DFT results

compound; method; remark; electronic dielectric constant; static dielectric constant
amorphous (HfO2)0.701(Al2O3)0.299; r2SCAN+rVV10; a learned potential made the glass; 3.68; 14.7